Simulation summary

Formula & Symmetry & System & Theory & Remark & Result \\
\hline
aluminum nitride (AlN) & - & (V$_{\mathrm{Al}}$–B$_{\mathrm{Al}}$) defect complex, charge -1, spin 1, about C1 symmetry, nucleus: N with 3 Al at 1.87 Å, 3.49 Å from the atom with the most spin & r2SCAN on HSE06 geometries & in a test radical the isotropic part was over 25% off the all-electron value & isotropic ¹⁴N hyperfine coupling a 23.4 MHz; axial ¹⁴N hyperfine coupling b (A∥ = a + 2b) 16.4 MHz \\
gallium nitride (GaN) & - & (In$_{\mathrm{Ga}}$–Cd$_{\mathrm{Ga}}$) defect complex, charge 0, spin 1/2, about Cs symmetry, nucleus: N with 3 Ga at 1.94 to 1.95 Å and 1 Cd at 2.25 Å, with the most spin & r2SCAN on HSE06 geometries & in a test radical the isotropic part was over 25% off the all-electron value & isotropic ¹⁴N hyperfine coupling a 24.7 MHz; axial ¹⁴N hyperfine coupling b (A∥ = a + 2b) 18.2 MHz \\
BN & F-43m & Cr on B's site, charge -1, spin 2, about Cs symmetry, nucleus: N with 3 B at 1.50 to 1.51 Å and 1 Cr at 1.84 Å, 1.84 Å from the atom with the most spin & HSE06 & - & isotropic ¹⁴N hyperfine coupling a -3.05 MHz; axial ¹⁴N hyperfine coupling b (A∥ = a + 2b) -0.41 MHz; quadrupole coupling eQVzz/h of ¹⁴N -1.92 MHz; field-gradient asymmetry η 0.02; net spin on the atom (in its Voronoi cell) 0.026 electrons; net s spin on the atom (in its PAW sphere) -0.005 electrons \\